DFT results

crystal & symmetry & system & functional & remark & result \\
\hline
ZrCu$_{2}$ & P2$_{1}$/m & keeping the ZrGe$_{2}$ lattice & hybrid DFT (HSE06) & - & average DOS within approximately ±0.2 eV of the Fermi level 0.666 states/eV per atom \\
Hf$_{5}$Si & R32 & keeping the Ti$_{5}$Si lattice & r²SCAN+rVV10 & - & average DOS within approximately ±0.2 eV of the Fermi level 0.624 states/eV per atom \\
W$_{3}$B$_{2}$ & P4/mbm & - & DFT (PBEsol) & - & average DOS within approximately ±0.2 eV of the Fermi level 0.403 states/eV per atom; VRH shear modulus G 191.0 GPa; aggregate Young's modulus Y (VRH) 485.0 GPa; elastic stiffness coefficient c$_{11}$ 602.2 GPa; elastic stiffness coefficient c$_{12}$ 196.6 GPa; elastic stiffness coefficient c$_{13}$ 250.9 GPa \\
SrInSn & P6$_{3}$mc & keeping the SrHgSn lattice & DFT (LDA) & - & average DOS within approximately ±0.2 eV of the Fermi level 0.740 states/eV per atom \\
AsP & P$\bar{3}$m1 & - & TM & - & average DOS within approximately ±0.2 eV of the Fermi level 0.131 states/eV per atom \\
LaPdGe2Si & I4mm & - & TM & - & average DOS within approximately ±0.2 eV of the Fermi level 0.267 states/eV per atom \\
Hg$_{2}$Cd$_{3}$ & C2/m & - & DFT (r2SCAN) & doubtful: it relaxed to a cell whose proportions differ from the given one's by over 8% & average DOS within approximately ±0.2 eV of the Fermi level 0.304 states/eV per atom \\
LaZnN & P4$_{2}$/mmc & keeping the LaNiN lattice & hybrid DFT (HSE06) & - & average DOS within approximately ±0.2 eV of the Fermi level 0.527 states/eV per atom \\
NbRu$_{3}$ & P6$_{3}$/mmc & keeping the WRu$_{3}$ lattice & DFT (r2SCAN) & - & average DOS within approximately ±0.2 eV of the Fermi level 1.275 states/eV per atom \\
HfTe$_{4}$ & P4/mcc & - & LAK & - & average DOS within approximately ±0.2 eV of the Fermi level 0.140 states/eV per atom \\
Ga$_{2}$Al$_{2}$N$_{3}$P & P3m1 & under uniaxial strain of +0.8% in the [1$\bar{1}$00] direction & hybrid DFT (HSE06) & - & average DOS within approximately ±0.2 eV of the Fermi level 0.032 states/eV per atom \\
Ta4ZrRh & P4/mmm & - & DFT (r2SCAN) & - & average DOS within approximately ±0.2 eV of the Fermi level 0.928 states/eV per atom; directionally averaged bare plasma frequency 5.239 eV; free-carrier plasma energy in the ab plane 5.806 eV; bare c-axis plasma frequency ω$_{p}$,c 3.864 eV; bulk resistivity × MFP, directional mean 8.488 10⁻¹⁶ Ω m²; bulk resistivity × MFP, basal plane 7.179 10⁻¹⁶ Ω m² \\
SrAg$_{2}$SnSi & I4mm & keeping the SrMg$_{2}$SnSi lattice & DFT (LDA) & doubtful & average DOS within approximately ±0.2 eV of the Fermi level 0.375 states/eV per atom \\
yttrium monosilicide (YSi) & Cmcm & keeping the LuSi lattice & DFT (PBEsol) & - & average DOS within approximately ±0.2 eV of the Fermi level 0.532 states/eV per atom; mean Fermi velocity ⟨v$_{F}$⟩ 4.154 10⁵ m/s \\
CaNiCuSi$_{2}$ & I$\bar{4}$m2 & - & DFT (PBEsol) & - & average DOS within approximately ±0.2 eV of the Fermi level 0.493 states/eV per atom; VRH shear modulus G 57.61 GPa; aggregate Young's modulus Y (VRH) 147.4 GPa; elastic stiffness coefficient c$_{11}$ 192.5 GPa; elastic stiffness coefficient c$_{12}$ 49.43 GPa; elastic stiffness coefficient c$_{13}$ 83.38 GPa \\
YAuInAl4 & P4/mmm & on the lattice of YRhInAl4 & r²SCAN+SOC & - & average DOS within approximately ±0.2 eV of the Fermi level 0.250 states/eV per atom \\